Computed values

At the r2SCAN level, Hf₅Mn₄Ag [P4/mmm] shows a volume magnetization μ0M of 0.34 T and a spin polarization P at the Fermi energy of -33 %.